First-principles data

compound  space group  system  functional  remark  result
cyclo-CH(SiCl3)CHCHCHCH_ads at the Si/Ti-terminated Ti5Si3(0001) surface  -  -  RPBE//rev-vdW-DF2  the same calculation in rev-vdW-DF2 missed its lab check; the program warned about an electronic state  Ead (negative = bound) -0.54 eV; formation energy relative to HCl(g), SiH4(g), CH4(g) and H2(g) 3.98 eV
V_O with added N near the a-HfO2/a-In2O3 interface  -  0.0 Å into the amorphous HfO2 from interface 1  HISS  one site in one model; the defect moves or rebonds away from this site; includes a wider rearrangement of the stack; its depth differs with its charge; the same calculation in HSE06 missed its lab check  +5/+4 CTL referenced to the VBM of amorphous In2O3 1.61 eV
monoclinic ZrO2  -  aluminum-chlorine pair (Al_Zr–Cl_O), charge -1, spin 1/2, on the O site with 3 Zr at a mean 2.09 Å, about C1 symmetry, nucleus: Zr with 7 O at 2.05 to 2.30 Å, 3.29 Å from the atom with the most spin  DD-PBE0 on HSE06 geometries  -  N↑ − N↓ in the atom's Voronoi cell 0.044 electrons
(101) surface of α-cristobalite SiO2 with 4.9 Q³ silanols/nm²  -  band of the O-H stretch of weakly hydrogen-bonded OH bonded to Si (the lower in wavenumber of 2 such; one mode per cell) at the reacting site before the step Zr-O-H* + HfCl4 → Zr-O-HfCl3* + HCl (earlier: ZrCl4 binds at O-H and loses Cl as HCl, then H2O replaces the grafted group's Cl with OH, releasing HCl (three times)), 1.6 nm² cell  PBEsol  not checked against measurements  IR intensity per cell with the field normal to the surface 14 km/mol
amorphous InGaZnO4 with 6.9 OH/nm²  -  band of the bend of OH bonded to two Zn (the lower in wavenumber of 2 such; one mode per cell) at the reacting site before the step O-H* + O-SiH3* → (O)2SiH2* + H2 (earlier: SiH3(NiPr2) binds at O-H and loses NiPr2 as HNiPr2), 1.2 nm² cell  rev-vdW-DF2  such values missed their lab check in r2SCAN+rVV10; one small patch, and a learned potential made the glass; less sure, as it couples to atoms that were held  harmonic frequency 727 cm⁻¹
cubic Y2O3  Ia-3, no. 206  vacant yttrium site (Va_Y), on the Y site with 6 O neighbours at a mean 2.28 Å, net spin 3 μB at charge +2 and 2 μB at charge +1  HISS  the spin is unsure; the host also self-traps holes; such barriers missed their lab check, and real ones can be far lower  hole capture barrier Eb (classical, CCD, initial charge state q = +1) 0.00 eV; Marcus barrier for hole capture in charge state +1 0.00 eV
a-InGaO (In:Ga = 1:2)  -  In atom (with a share of the trapped electrons; neighbours O at 2.09, 2.13, 2.17 and 2.32 Å; nearest metal Ga at 2.59 Å; 1.65 Å from the defect) at an O vacancy (charge 0; the missing O was bonded to 3 In and 1 Ga; nearest metals In at 1.7 Å, Ga at 2.1 Å, In at 2.3 Å, In at 2.4 Å and Ga at 3.0 Å)  LAK ΔSCF on r2SCAN geometries  not checked against measurements; a learned potential made the glass  In 3d core-level shift (CLS) from the mean In binding energy in the pristine film -0.41 eV
initially clean GaN(10-10) after adsorption of 6.1 H atoms per nm²  -  0.99 nm² cell  r2SCAN+rVV10  from a provisional projection  mean ICOHP in the starting surface of the gallium–nitrogen back bonds that remain intact, surface Ga subsequently bonded to 1 added H -6.69 eV; mean ICOHP of the intact Ga–N back bonds after modification, for surface Ga bonded to 1 added H -5.17 eV
O vacancy in the near-interface region of SiO2 on polar-face 4H-SiC  -  5.2 Å into the amorphous SiO2 from interface 1, the Si face, (0001), of 4H-SiC against SiO2, total charge 0, reaction: Si-Si + a free H atom → Si• + H-Si, or a bridge of H  HISS  one path at one site in one model; not checked against measurements  reaction energy, ΔE -2.15 eV
fluorinated (111) facet of bixbyite In2O3 carrying 3.4 F per square nanometre  -  ligand transfer F* + Al(CH3)3 → CH3* + AlF(CH3)2, which hands CH3 to a top In atom (originally bonded to 3 O and 3 F; already with 2 CH3 in place of as many F; already 2.7 Å from its original site), 1.78 nm² cell  ωB97M-V//r2SCAN+rVV10  r2SCAN+rVV10 missed its lab check on barriers; a higher saddle may lie on the way; the reagent may bind far more strongly at the surface's O  reaction barrier with respect to the adsorbed reactant 0.87 eV
antipolar orthorhombic Hf0.5Zr0.5O2 (Pbca) with 3.12 cat.% Al, 3.12 cat.% Gd and charge-compensating oxygen vacancies (1.56% of O sites)  -  stress-free, one quasi-random Hf15Zr15AlGdO63 cell  r2SCAN+rVV10  not checked against measurements; 4f levels left out  calculated energy gap (counting any defect levels) 4.3 eV
4-cation-layer (0001) free-standing slab of La2O3 in the hexagonal P-3m1 phase  -  indexed on a 3.9 × 3.9 × 6.1 Å cell, 2×2 cell, with 1 H2O taken up on each face per 53 Å² cell  r2SCAN+rVV10  not checked against measurements; it may have no barrier to the lower form; only metastable  effective coordination number in cation layer 1 from the surface, averaged over both faces 5.2; effective coordination number in cation layer 2 from the surface, averaged over both faces 5.7
a-InZnO (In:Zn = 1:3)  -  O atom (bonded to 2 In and 1 Zn; 2.92 Å from the defect) at an O vacancy holding one H (charge -1; as H on metal; the missing O was bonded to 3 In and 1 Zn; nearest metals Zn at 1.8 Å, In at 1.9 Å, Zn at 2.0 Å, In at 2.8 Å and In at 3.7 Å)  HSE06 on r2SCAN geometries  such values missed their lab check; a learned potential made the glass; it may ionize in a larger cell; metals trap two of the electrons, and in HSE06 such forms are almost never as stable as charge +1; includes a lasting rearrangement of the glass  ¹⁷O C_Q 4.54 MHz
F out-diffusion at Al-terminated NiAl(100)  -  the most weakly bound atom of an adsorbed layer of 10.6 F atoms/nm² (7 per cell), with the others left on the surface, from its most stable site 2.15 to 4.3 Å deep to that up to 2.15 Å deep  rev-vdW-DF2  not checked against measurements; run without spin, though it may be magnetic; not the effective barrier, as the route passes a lower minimum that would trap the atom  energy of the saddle point relative to the starting site, without zero-point energy 0.30 eV
α-Ga2O3 (R-3c) with Ti on 6.25% of the Ga sites (2.6×10²¹ cm⁻³)  -  periodic array of neutral dopants, at the undoped r2SCAN lattice, site symmetry 1, no spin-orbit coupling  r2SCAN  not checked against measurements; another form is close in energy, and other methods may prefer it  centroid of the second-lowest minority-spin Ti d band in the conduction band, measured from the valence band maximum 6.83 eV; lowest energy of the second-lowest minority-spin Ti-d-like band in the conduction band above the valence band maximum 6.24 eV; E_top of the second-lowest minority-spin Ti-d resonance in the conduction band, relative to the valence-band maximum 8.27 eV; filling of the second-lowest minority-channel Ti d resonance in the conduction band 0.0 %; fraction on Ti of the second-lowest minority-spin Ti d level in the conduction band 51 %
Si2CN4  Aea2, no. 41  rhenium at the silicon position (Re_Si)  r2SCAN  -  nearest-neighbour distance dNN of Re (neighbour: N), charge -2 1.70 Å; displacement of Re from the lattice site in charge state -2 0.77 Å; nearest-neighbour distance dNN of Re (neighbour: N), charge -3 1.67 Å; displacement of Re from the lattice site in charge state -3 1.36 Å
Ag  Fm-3m, no. 225  Ir solute substituting for Ag at the edge dislocation with Burgers vector 1/2⟨110⟩, Burgers vector 1/2⟨110⟩, line along ⟨112⟩, glide plane (111), one defect per 9.9 Å of line  r2SCAN on PBEsol geometries  this method missed its lab check  defect–dislocation binding energy, positive for attraction 0.03 eV
F/Cu(100) with 11.8 F atoms nm⁻² adsorbed on the originally clean surface  -  1.01 nm² cell  r2SCAN+rVV10  a rebuilt layer, which a real surface needn't reach  back bonds broken per computational cell 4
gas-phase reaction ReCp(CO)2(NCMe) → ReCp(CO)(NCMe) + CO  -  NCMe: acetonitrile  a collision-limit estimate on CCSD(T)//PBE0-D3(BJ)  not checked against measurements; a ground state's spin is unsure  upper-bound log10 k(p→∞) at 400 °C, with k in s⁻¹ -2.3
the third intermediate in the aqueous cleavage of the Si-O bond of Si(OH)F2-OSiH3 (a cluster model of SiO2) by water  -  4 further explicit waters, in pure water, associative path; at this point: adduct  B3LYP-D4/C-PCM  -  d(Si–O) for the bond to the leaving group 1.895 Å
Mo(C6H6)(CO)3* on H-precovered Mo(110), 11.4 H nm⁻²  -  1.75 nm² cell  optB88-vdW//rev-vdW-DF2  the same calculation in rev-vdW-DF2 missed its lab check on clean surfaces  Ead (negative = bound) -4.23 eV
aqueous-phase hydrolysis of the In-As linkage by H3O⁺ in the In(OH)2(H2O)-AsH2 cluster representing InAs  -  no further explicit waters, etchant at 1 mol/L, hydrolysis  LC-ωPBE-D3(BJ)/SMD//B3LYP-D4  this method missed its lab check; the metal has fewer neighbors than in many solids, so may react far more easily than its film; the metal may hold too few waters; with so few waters the barrier may be far off; ωB97M-V's barriers on metals are below measured ones  Gibbs energy of activation at 25 °C taken as the largest increase from the reactants or any preceding minimum 104.5 kJ mol⁻¹; log10 of the Eyring rate constant per bond (s⁻¹) at 25 °C and 1 M etchant -5.5
isolated Ti adatom at the A step of stepped Ir(111) (square microfacet)  -  -  r2SCAN+rVV10  this method missed its lab check on metal adatoms  E_ads(step foot) relative to the gas-phase atom (negative = exothermic) -7.752 eV
m-HfO2  -  indium-tantalum pair (In_Hf–Ta_Hf), charge +1, spin 1/2, about C1 symmetry, nucleus: O with 2 Hf at 2.14 to 2.23 Å and 1 In at 2.20 Å, with the most spin  r2SCAN on HSE06 geometries  in a test radical the isotropic part was over 25% off the all-electron value  ¹⁷O isotropic hyperfine coupling constant -82.7 MHz; electron–nuclear dipolar coupling constant T for ¹⁷O (A∥ = A_iso + 2T) -104 MHz
Co  P63/mmc  step along [0001] on the (10-10) surface, unreconstructed, terrace ending in a close pair of planes, one layer high, from the vicinal (2-1-10) surface with terraces 3.7 Å wide, lowest-energy edge termination in PBEsol, whose least coordinated atom is Co with 7 neighbours  LDA on rescaled PBEsol geometries  the same calculation in r2SCAN+rVV10 missed its lab check  step formation energy E_step per unit cell along the step 713 meV; step formation energy β per unit length 182.0 meV/Å
Si-H bond oxidation by H2O2 in water (SiGe cluster model SiH(GeH3)(OH)-H)  -  3 further explicit waters, etchant at 1 mol/L, multistep oxidation  PBE0-D3(BJ)/SMD//B3LYP-D4  this method missed its lab check  relative Gibbs energy of the pre-reactive complex (25 °C, separated reactants as zero) 18.1 kJ mol⁻¹; G(adduct intermediate) − G(separated reactants) at 25 °C 75.8 kJ mol⁻¹; free energy of the second transition state (H–O bond forming, Si–H and O–O bonds breaking, hydrogen transfer) with respect to the isolated reactants at 25 °C 106.2 kJ mol⁻¹; free energy of the product complex with respect to the isolated reactants at 25 °C -426.4 kJ mol⁻¹
(111) surface of diamond covered with hydrogen except at the reaction site  -  reaction B(CH3)3(g) → B(CH3)2* + CH3* (dissociative adsorption) at two neighbouring top atoms (bare C and bare C), 0.88 nm² cell  transition-state theory on HSE06-D3(BJ)//r2SCAN+rVV10  r2SCAN+rVV10 missed its lab check on barriers; a spin crossing wasn't calculated  log₁₀ of the first-order rate constant for reaction from the adsorbed state, in s⁻¹, at 700 °C 11.6; log₁₀ of the first-order rate constant for reaction from the adsorbed state, in s⁻¹, at 900 °C 11.9; log₁₀ of the first-order rate constant for reaction from the adsorbed state, in s⁻¹, at 1100 °C 12.2
freestanding Hf0.5Zr0.5O2 membrane with (101) faces and 6 cation layers, derived from the tetragonal P42/nmc polymorph  -  indexed on a 3.6 × 3.6 × 5.2 Å cell, Hf and Zr in alternate planes, bare, doped with 1 Ba for Hf and 1 O vacancy per 45 Å² cell, dopants in the middle layers  r2SCAN+rVV10  not checked against measurements; includes the doped film's leaving its phase  mean doping-induced bond-vector change in cation layer 1 from the surface, averaged over both faces 0.51 Å; mean doping-induced bond-vector change in cation layer 2 from the surface, averaged over both faces 0.54 Å; mean doping-induced bond-vector change in cation layer 3 from the surface, averaged over both faces 0.54 Å
HfZrO4  Pc, no. 7  lanthanum at the zirconium position (La_Zr), net spin 1 μB at charge 0 and 0 μB at charge -1  r2SCAN  the same atoms are lower as another defect; the host also self-traps holes; such energies were too low in their lab check  Franck-Condon photoionization energy for hole release from charge 0 1.33 eV
monoclinic Ga2O3  -  calcium-vacancy pair (Ca_Ga–Va_O), on the O site with 3 Ga neighbours at a mean 1.91 Å and the Ga site with 6 O neighbours at a mean 2.00 Å, net spin 1 μB at charge 0 and 0 μB at charge -1, in a metastable form at charge -1  HSE06  one charge is never the lowest (negative U)  configuration coordinate displacement ΔQ for the 0/-1 transition 4.36 amu^½ Å; ΔR_max between charge states 0 and -1 0.34 Å
one Se atom on free-standing monolayer h-BN with a 21.8° tilt boundary of pentagons and heptagons, with N-N bonds  -  the relaxed defect's two sides differ, and one is called the upper, where it lands from above  r2SCAN+rVV10  bonds of the sheet break open  vertical height above the monolayer's mid-plane 1.91 Å; q_Bader(Se) 0.73 e; atomic magnetic moment of Se, integrated over the PAW sphere 0.00 μ_B; shortest distance between the guest Se and the N atoms of the sheet 1.83 Å; largest atomic shift in the 2D host lattice 2.83 Å; M_tot (spin) 0.00 μ_B
one Mn atom adsorbed on the Au(111) slab with an applied equibiaxial tensile strain of 3%  -  -  transition-state theory on r2SCAN+rVV10  not checked against measurements; the prefactor is assumed, and may be tenfold off  per-path rate constant for adatom exchange with a surface atom at 25 °C 2e+07 s⁻¹; per-path rate constant for adatom exchange with a surface atom at 100 °C 2.2e+08 s⁻¹; per-path rate constant for adatom exchange with a surface atom at 250 °C 3.4e+09 s⁻¹; per-path rate constant for adatom exchange with a surface atom at 400 °C 1.5e+10 s⁻¹